DFT results

When rock-salt AgBr [Fm-3m] (started as P21/m) is calculated with PW91 (remark: doubtful: it includes the strain energy of another functional's geometry), the energy relative to the rocksalt structure is -0.05 meV/atom. We ran r²SCAN on B1 iron(II) oxide (input structure in space group R-3m) (remark: doubtful: it includes the strain energy of another functional's geometry) and found that its energy relative to the rocksalt structure is 0.04 meV/atom.